First-principles data

[r2SCAN] rhombohedral CaCuZnAl (#160): shear modulus μ = 36.1 GPa, Young modulus = 89.8 GPa, Poisson's ratio = 0.24, crystal density = 4.06 g cm⁻³, bulk modulus (K) = 54.1 GPa, elastic anisotropy index Aᵁ = 1.6
[r2SCAN shifted to the HSE06 gap] tetragonal ordered AgGa0.5Al0.5S2 (#82): theoretical absorption onset relative to the band gap = 0.16 eV, lowest photon energy with direct absorption coefficient α_dir ≥ 10 μm⁻¹ = 3.94 eV, direct contribution to the absorption coefficient at 589 nm = 0.00 per μm, ideal solar cell efficiency η (thickness L = 0.5 μm, direct absorption) = 6.4 %
[r2SCAN] orthorhombic Zr3RhO (#63): bulk resistivity times mean free path along the axis where the product is largest = 28.7 ×10⁻¹⁶ Ω m²
[r2SCAN+U] triclinic V2OF5 (#1): 45 component of the elastic stiffness tensor in Voigt notation = -0.7 GPa, 46 component of the elastic stiffness tensor in Voigt notation = 1.0 GPa, 56 component of the elastic stiffness tensor in Voigt notation = 29.2 GPa
[r2SCAN] orthorhombic ordered Ba0.5Sr0.5Al2O4 (#44): energy spacing of the two uppermost valence bands = 0.02 eV
[r2SCAN+rVV10] rhombohedral Pb2AcUS6 (#146): zz component of the Ac electric-field-gradient tensor in its principal axis system = 12.6 ×10²¹ V/m², asymmetry parameter of the electric field gradient at Ac = 0.00
[r2SCAN] rhombohedral K2Al(IO3)6 (#148): aluminum 3p density of states at the Fermi energy per eV per aluminum atom = 0.009, iodine 5p density of states at the Fermi energy per eV per iodine atom = 0.083, oxygen 2p density of states at the Fermi energy per eV per oxygen atom = 0.34
[r2SCAN shifted to the HSE06 gap with spin–orbit coupling] orthorhombic AgBi2InS5 (#36): zero-frequency electronic refractive index = 3.05, optical dielectric constant = 9.32, RI at 589 nm = 3.66, long-wavelength Δn = 0.187, Δn at 589 nm = 0.197, lowest photon energy with direct absorption coefficient α_dir ≥ 1 μm⁻¹ = 1.78 eV
[r2SCAN+rVV10] rhombohedral Cs3Gd2Cl9 (#167): Néel point = 0.15 K, magnetic transition temperature from mean-field theory (MFT) = 3.1 K, Weiss temperature = -3.1 K, magnon bandwidth = 0.083 meV, speed of the fastest magnons = 0.042 km/s, spin-wave velocity along the slowest direction = 0.02 km/s
[r2SCAN] YMgAg6 (C2/m): theoretical energy band gap = 0.00 eV
[r2SCAN] monoclinic LaGaAl (#12): Ga 4p orbital occupancy per atom = 2.1, normalized first moment of the occupied Ga 4p projected density of states about E_F = -2.32 eV, Al 3p orbital occupancy per atom = 2.0, normalized first moment of the occupied Al 3p projected density of states about E_F = -2.83 eV
[r2SCAN+rVV10] orthorhombic ScSAt (#59): electron effective mass = 1.60 mₑ